We ran HSE12s on Sn6Rh4Ba (001) (space group I-42m, #121) (9.6 Å thick) (remark: doubtful: it includes the strain energy of another functional's geometry) and found that its surface energy is 1.02 J/m².
When the Sb(As) defect (site 3 of 4) in Al3Ga2In2As7 (space group Cm, #8) (1 out of 14) is calculated with WC, the calculated widest gap near the Fermi level is 0.384 eV and the calculated gap between filled and empty levels is 0.384 eV.
We ran BEEF-vdW on a neutral Bi vacancy in In2PBi (space group I-42d) (32-atom cell, from the pure elements) (remark: doubtful: it includes the strain energy of another functional's geometry) and found that its defect formation energy is 1.31 eV.
We ran r2SCAN+D3(BJ)-ATM on the S(O) defect (next to 2 Nb) in tetragonal perovskite potassium metaniobate (1 out of 24) and found that its substitution energy is 4.17 eV.